Simulation summary

- chlorinated m-HfO2(-111), Cl areal density 9.2 × 10¹⁴ cm⁻², ligand transfer Cl* + Si(CH3)3(NMe2) → NMe2* + SiCl(CH3)3, which hands NMe2 to a top Hf atom (originally bonded to 4 O and 3 Cl), surface unit cell of 1.31 nm²: RPBE//r2SCAN+rVV10 (remark: r2SCAN+rVV10 missed its lab check on barriers; a higher saddle may lie on the way; includes the strain of a crowded layer) activation barrier relative to the adsorbed state 2.95 eV, relative energy of the transition state, with the separated reactants as zero 3.24 eV, overall barrier including desorption (largest rise from any state to a later one) 3.24 eV
- amorphous SiO2 with 4.1 F per nm², etch step (*O)2SiF2 + HF(g) + H2O(g) → (*O)SiF3 + *OH + H2O(g) (HF breaking the Si-O back bond, with H2O as the proton's relay; once the site has reacted with 1 HF), at the Si that starts bonded to F at 1.56, F at 1.57, O at 1.60 and O at 1.60 Å, whose 1.60 Å bond breaks, 1.45 nm² cell: RPBE//r2SCAN+rVV10 (remark: r2SCAN+rVV10 missed its lab check on barriers; a barrierless path may exist; a higher saddle may lie on the way; one patch of a glass that a learned potential made; one site of one small amorphous model; the saddle covers only a later part of the step; the surface is metastable, as it has a lower form) activation barrier relative to the adsorbed reactants 0.56 eV, transition-state energy minus the sum of the isolated reactant energies 0.34 eV, overall energy barrier (largest increase from any state to a subsequent one, including desorption) 0.56 eV
- AlN (10-10) surface, OH:Al = 1:1 and H:N = 1:1 in the top layer, OH on Al and H on N, reaction O-H* + InMe3 → O-InMe2* + CH4 (first ligand exchange), surface cell area 0.93 nm²: RPBE//r2SCAN+rVV10 (remark: r2SCAN+rVV10 missed its lab check on barriers) activation barrier relative to the adsorbed state 0.64 eV, ΔE‡ measured from the infinitely separated reactants 0.78 eV, reverse barrier height with respect to the products in their adsorbed state 1.73 eV, overall energy barrier including desorption (largest rise from any state to a later one) 0.78 eV
- H-terminated Ge(001)-(2×1), reaction GeCl2(g) + H* → GeHCl2* (insertion in a surface bond) at a surface Sn atom next to Ge, surface cell area 2.56 nm²: rev-vdW-DF2//r2SCAN+rVV10 (remark: not checked against measurements) activation barrier relative to the adsorbed state 1.01 eV, ΔE‡ measured from the infinitely separated reactants 0.30 eV, Ea,rev 1.31 eV, Ea,overall (largest energy increase from any state to a later one) 1.01 eV
- H-passivated diamond(111), reaction Cl(g) + H* → HCl(g) (abstraction by a radical) at a surface C atom, surface cell area 0.88 nm²: r2SCAN+rVV10 (remark: this method missed its lab check on barriers; no saddle was found) activation barrier relative to the adsorbed state 1.02 eV
- clean (010) facet of α-MoO3, ligand transfer O* + WOF4 → O-WOF3* + F*, which hands F to a top Mo atom (originally bonded to 6 O), surface unit cell of 1.29 nm²: r2SCAN+rVV10 (remark: not checked against measurements; a higher saddle may lie on the way; a lower path may exist; the slab may be too thin) activation barrier relative to the adsorbed state 1.05 eV, relative energy of the transition state, with the separated reactants as zero 0.37 eV, reverse reaction barrier 0.25 eV, Ea,overall (largest rise from any state to a later one) 1.05 eV
- otherwise Cl-covered Ge(001)-2×1, reaction CH3* + H* → CH4(g) (recombinative desorption) at the two atoms of one dimer (Ge-CH3 and Ge-H), 2.56 nm² cell: HSE06-D3(BJ)//r2SCAN+rVV10 with a ωB97M-V cluster correction (remark: r2SCAN+rVV10 missed its lab check on barriers) forward barrier from the beginning of the reaction path 2.70 eV, reverse barrier height with respect to the products in their adsorbed state 1.73 eV
- β-Si3N4(0001) with mixed NH2 (6.0 per nm²) and NH (6.0 per nm²) termination, reaction N-WCl4* + NH3 → N-WCl3(NH2)* + HCl (co-reactant's ligand exchange; following N-H* + WCl5 → N-WCl4* + HCl; the grafted W is bonded to one N of the surface; one surface proton has also moved), surface cell area 1.50 nm²: RPBE//r2SCAN+rVV10 (remark: r2SCAN+rVV10 missed its lab check on barriers) Ea,fwd, largest local-minimum-to-saddle rise 1.02 eV
- fluorinated monoclinic ZrO2(-111), with 18.0 F per nm², ligand transfer F* + SiCl4 → Cl* + SiFCl3, which hands Cl to a top Zr atom (originally bonded to 5 F and 3 O; already with 2 Cl in place of as many F), 1.33 nm² cell: ωB97M-V//r2SCAN+rVV10 (remark: r2SCAN+rVV10 missed its lab check on barriers; a higher saddle may lie on the way; a lower path may exist; the saddle may be that of another motion; the starting surface has a lower form; the surface is metastable, as it has a lower form) activation barrier relative to the adsorbed state 1.62 eV, relative energy of the transition state, with the separated reactants as zero 1.09 eV, energy barrier of the back reaction from the adsorbed products 1.24 eV, overall barrier including desorption (largest rise from any state to a later one) 1.62 eV
- Si(111) surface with each topmost Si atom bonded to one Br atom, etch step (*Si)3SiBr + H2O(g) + H2O(g) → (*Si)3Si(OH) + HBr(g) + H2O(g) (H2O replacing Br, with a second H2O as the proton's relay), 1.15 nm² supercell: r2SCAN+rVV10 (remark: this method missed its lab check on barriers) activation barrier relative to the adsorbed reactants 1.50 eV, transition-state energy minus the sum of the isolated reactant energies 0.96 eV, energy barrier for the back reaction from the adsorbed product complex 1.72 eV
- uncovered Au(111) surface, reaction TiCl4 → TiCl3* + Cl* (dissociative adsorption), surface cell area 1.16 nm²: rev-vdW-DF2//r2SCAN+rVV10 (remark: r2SCAN+rVV10 missed its lab check on barriers) activation barrier relative to the adsorbed state 0.70 eV, ΔE‡ measured from the infinitely separated reactants 0.23 eV, Ea,rev 0.13 eV, Ea,overall (largest energy increase from any state to a later one) 0.70 eV
- CaMgSi2O6 in non-crystalline form, reaction Si-O + NH3 → Si-NH2 + H-O of one molecule with one Si-O bond, one typical bond, r(Si–O) = 1.68 Å, CN(attacked Si) = 4 O, CN(leaving O) = 2 Si + 1 Mg, θ at O = 96°, 126° relative to the bond: PBE0-D3(BJ) on r2SCAN+rVV10 geometries (remark: barely checked against measurements; a learned potential made the glass; other bonds change too; probably about 0.2 eV too low, to judge by coupled cluster on molecules; the search is unsure in glasses with a metal; includes the molecule's move from another atom, where it may react more easily) transition-state energy above the molecule's lowest state beside the bond 1.04 eV
- clean (110)-oriented GaAs surface, reaction Si2H6(g) → SiH3* + SiH3* (dissociative adsorption; SiH3 goes to the Ga atom and SiH3 to the As atom) at two bonded surface atoms (bare Ga and bare As), surface cell area 1.35 nm²: rev-vdW-DF2//r2SCAN+rVV10 (remark: r2SCAN+rVV10 missed its lab check on barriers) activation barrier relative to the adsorbed state 1.26 eV, ΔE‡ measured from the infinitely separated reactants 0.88 eV, Ea,rev 1.75 eV, Ea,overall (largest energy increase from any state to a later one) 1.26 eV
- hydroxylated α-Al2O3(0001) (15.3 bridging OH nm⁻²), reaction O-ZnEt* + H2O → O-Zn(OH)* + C2H6 (co-reactant's ligand exchange; following O-H* + ZnEt2 → O-ZnEt* + C2H6; the grafted Zn is bonded to one O and two OH of the surface), 1.37 nm² surface cell: HSE06-D3(BJ)//r2SCAN+rVV10 (remark: r2SCAN+rVV10 missed its lab check on barriers; the reference surface relaxed to a lower form) energy barrier relative to the adsorbed reactants 1.41 eV, energy of the activated complex with the isolated reactants taken as zero 0.77 eV, back-reaction barrier from the surface-bound products 1.58 eV
- clean InAs(110), etch step *InBr + Br2(g) → *InBr-Br + Br (on 1 As), where Br is shared with In (Br2 splitting its Br-Br bond; once the site has reacted with 1 Br2), surface unit cell of 1.57 nm²: r2SCAN+rVV10 (remark: not checked against measurements; a barrierless path may exist; a higher saddle may lie on the way; a lower path may exist; the saddle covers only a later part of the step) barrier height measured from the initial state of the reaction path 0.24 eV, relative energy of the transition state, with the separated reactants as zero -2.31 eV
- (0001) surface of GaN, hydrogen-terminated away from the reaction site, reaction SiH2Cl2(g) + NH2* → NH(SiH2Cl)* + HCl(g) (exchange with a surface group; the molecule's Si atom gives one of its own H atoms to the leaving group, and takes the surface's) at a surface Ga atom, θ_H = 0.75 ML, neighbouring Ga site occupied by H, cell area 1.05 nm²: ωB97M-V//r2SCAN+rVV10 (remark: not checked against measurements; a barrierless path may exist; a higher saddle may lie on the way; other bonds change too; the products lie above the transition state; the saddle covers only a later part of the step; the surface rearranged as it relaxed) forward barrier from the beginning of the reaction path 1.78 eV, ΔE‡ measured from the infinitely separated reactants -0.48 eV
- non-crystalline Ta2O5 with 4.7 surface OH per nm², reaction O-H* + O-TaCl4* → (O)2TaCl3* + HCl (later ligand exchange; following O-H* + TaCl5 → O-TaCl4* + HCl; the grafted Ta is bonded to one O of the surface; one surface proton has also moved), surface cell area 1.27 nm²: r2SCAN+rVV10 (remark: this method missed its lab check on barriers; may be largely strain; one patch of a glass that a learned potential made) reaction barrier 0.68 eV, reverse barrier height with respect to the products in their adsorbed state 0.20 eV
- hydrogen-covered InN(000-1), reaction GaCH3(g) + H* → GaH(CH3)* (insertion in a surface bond) at a surface N atom, θ_H = 0.75 ML, cell area 1.30 nm²: r2SCAN+rVV10 (remark: not checked against measurements) activation barrier relative to the adsorbed state 1.25 eV, ΔE‡ measured from the infinitely separated reactants -0.40 eV, Ea,rev 1.10 eV
- H-terminated Si0.5Ge0.5(100)-(2×1) with one H per dimer atom, etch step (*Ge)2(*SiH)Ge• + NF3(g) → (*Ge)2(*SiH)GeF + NF2(g) (the dangling bond taking F from NF3), 1.22 nm² supercell: HSE06-D3(BJ)//r2SCAN+rVV10 (remark: this method missed its lab check on barriers; one random arrangement of the alloy; semilocal DFT tends to lower or remove radicals' barriers) activation barrier relative to the adsorbed reactants 0.32 eV, transition-state energy minus the sum of the isolated reactant energies 0.19 eV, energy barrier for the back reaction from the adsorbed product complex 2.59 eV, overall energy barrier (largest increase from any state to a subsequent one, including desorption) 0.32 eV
- otherwise H-covered 3C-SiC(001)-2×1, reaction SiH2(g) + CH3* → CH2(SiH3)* (insertion in a surface bond) at a surface Si atom, H adsorbed on a neighbouring Si atom, 1.52 nm² slab cell: HSE06-D3(BJ)//r2SCAN+rVV10 (remark: not checked against measurements) activation barrier relative to the adsorbed state 0.70 eV, Ea,rev 3.02 eV
- fluorinated anatase TiO2(101), with 5.2 terminal F and 5.2 bridging F per nm², etch step *TiF2 + *O + HF(g) + H2O(g) → *TiF2-F + *O-H + H2O(g), where F is shared with Ti (HF splitting its H-F bond over TiF2 and O, with H2O as the proton's relay), 1.16 nm² cell: ωB97M-V//r2SCAN+rVV10 (remark: not checked against measurements; a higher saddle may lie on the way; the saddle covers only a later part of the step) activation barrier relative to the adsorbed state 0.73 eV, relative energy of the transition state, with the separated reactants as zero 0.00 eV, overall barrier including desorption (largest rise from any state to a later one) 1.33 eV
- La2Si2O7 in non-crystalline form, reaction Si-O + NH3 → Si-NH2 + H-O of one molecule with one Si-O bond, one scissile bond (1.63 Å, chosen for a low TS), attacked Si center bound to 4 O, leaving-group O to 1 Si and 2 La at 100° and 130° to the scissile bond: r2SCAN on r2SCAN+rVV10 geometries (remark: barely checked against measurements; a learned potential made the glass; other bonds change too; probably about 0.2 eV too low, to judge by coupled cluster on molecules; the search is unsure in glasses with a metal; the highest of 3 saddles; includes the molecule's move from another atom, where it may react more easily) transition-state energy above the molecule's lowest state beside the bond 0.94 eV
- TiSi2O6 in non-crystalline form, reaction Ti-O + NH3 → Ti-NH2 + H-O of one molecule with one Ti-O bond, single typical site: bond length 1.93 Å, Ti under attack with 5 O neighbors, departing O with 3 Ti neighbors and angles to the bond of 92° and 128°: r2SCAN on r2SCAN+rVV10 geometries (remark: barely checked against measurements; a learned potential made the glass; other bonds change too; probably about 0.2 eV too low, to judge by coupled cluster on molecules; the search is unsure in glasses with a metal; includes the molecule's move from another atom, where it may react more easily) transition-state energy above the molecule's lowest state beside the bond 2.18 eV
- H-passivated diamond(111), one H on each top C atom, etch step (*C)3CH + HF(g) → (*C)2CHF + *CH (HF breaking the C-C back bond), 0.88 nm² supercell: RPBE//r2SCAN+rVV10 (remark: r2SCAN+rVV10 missed its lab check on barriers) activation barrier relative to the adsorbed reactants 5.72 eV, transition-state energy minus the sum of the isolated reactant energies 5.75 eV, Ea,rev 0.19 eV
- borophosphosilicate glass (Si28B6P4O75, B:P:Si = 3:2:14), reaction Si-O + H2S → Si-SH + H-O of one molecule with one Si-O bond, single site chosen for low TS energy, bond length: 1.66 Å, attacked Si coordination: 4 O, leaving O coordination: 1 P + 1 Si, bond angle at that O: 123°: rev-vdW-DF2 on r2SCAN+rVV10 geometries (remark: barely checked against measurements; the glass is a bond-switching model; other bonds change too; probably about 0.2 eV too low, to judge by coupled cluster on molecules) transition-state energy above the molecule's lowest state beside the bond 1.07 eV
- silicon-rich hydrogenated amorphous silicon nitride (SiN:H) with 13% H (modelled as Si52N56H16), reaction Si-H + HCl → Si-Cl + H2 of one molecule with one Si-H bond, at the bond with the lowest transition state found: r2SCAN on r2SCAN+rVV10 geometries (remark: barely checked against measurements; the glass is a bond-switching model; probably about 0.2 eV too low, to judge by coupled cluster on molecules; the molecule may have easier ways to react) transition-state energy above the molecule's lowest state beside the bond 0.57 eV
- clean MgO(100), reaction TiCl4 → TiCl3* + Cl* (dissociative adsorption), surface cell area 1.41 nm²: HSE06-D3(BJ)//r2SCAN+rVV10 (remark: r2SCAN+rVV10 missed its lab check on barriers; the saddle covers only part of the step) activation barrier relative to the adsorbed state 1.07 eV, ΔE‡ measured from the infinitely separated reactants -1.77 eV
- otherwise clean GaAs(110) surface, reaction CH3* + H* → CH4(g) (recombinative desorption) at two bonded surface atoms (Ga-CH3 and P-H), surface cell area 1.35 nm²: RPBE//r2SCAN+rVV10 (remark: r2SCAN+rVV10 missed its lab check on barriers; a higher saddle may lie on the way) reaction barrier 1.81 eV, reverse barrier height with respect to the products in their adsorbed state 2.00 eV
- amorphous InGaZnO4, reaction Zn-O + H2 → Zn-H + H-O of one molecule with one Zn-O bond, at the bond with the lowest transition state found: r2SCAN+rVV10 (remark: barely checked against measurements; a learned potential made the glass; probably about 0.2 eV too low, to judge by coupled cluster on molecules; the search is unsure in glasses with a metal; reducing the cations instead may be far more favourable) transition-state energy above the molecule's lowest state beside the bond 0.91 eV
- uncovered Ti(0001) surface, reaction Ti(NMe2)4 → Ti(NMe2)3* + NMe2* (dissociative adsorption), surface cell area 1.19 nm²: RPBE//r2SCAN+rVV10 (remark: r2SCAN+rVV10 missed its lab check on barriers; a higher saddle may lie on the way; its electronic state is in doubt; r2SCAN+rVV10's magnetism here may be an artefact; the saddle covers only a later part of the step) forward barrier from the beginning of the reaction path -0.05 eV, ΔE‡ measured from the infinitely separated reactants 0.15 eV, Ea,overall (largest energy increase from any state to a later one) 0.20 eV
- hydroxylated rutile SnO2(110), with 4.7 terminal OH and 4.7 bridging OH per nm², etch step *Sn + *OH + HBr(g) → *Sn-Br + H2O(g) (HBr turning OH into H2O), 1.29 nm² cell: r2SCAN+rVV10 (remark: not checked against measurements; a higher saddle may lie on the way; a lower path may exist; may be too low, as electrons may enter the slab's coarsely sampled conduction band; sensitive to the slab's thickness; the saddle covers only a later part of the step) forward barrier from the starting geometry of the path 0.59 eV